{"formula": "PtCo4Ti", "sg": "F-43m", "xc": "r2SCAN meta-GGA", "unscreened free-carrier plasma energy ħω_p [eV]": 3.49, "position of the lowest plasmon resonance [eV]": 9.00, "plasmonic quality factor −ε_1/ε_2 at 633 nm": 0.26, "solar-weighted absorptance of an optically thick sample [%]": 36, "daylight transmission at 10 nm thickness [%]": 20, "mean imaginary dielectric constant ε₂ due to interband transitions at wavelengths of 800 to 2500 nm": 59}